{"formula": "BaSe2S", "sg": "P-421m", "xc": "PBEsol", "remark": "without LO-TO splitting", "highest zone-center phonon [cm⁻¹]": 352}